V_O–F complex near the a-Al2O3/a-InGaZn4O7 interface, at a depth of 0.2 Å in amorphous Al2O3 from interface 1; r²SCAN (remark: one site in one model; a nearby site is lower; a lower state of another sort isn't counted; a lower structure may be missing; not checked against measurements); EB, positive when bound, relative to interstitial F 7.0 Å deep in amorphous InGaZn4O7, EF = E_VBM of amorphous InGaZn4O7: 1.38 eV; F dissociation energy to interstitial F 7.0 Å into a-InGaZn4O7, EF at mid-gap of a-InGaZn4O7: 1.38 eV; fluorine binding energy with respect to interstitial F 7.0 Å into amorphous InGaZn4O7 (positive = bound), Fermi level at the conduction-band minimum of amorphous InGaZn4O7: 1.38 eV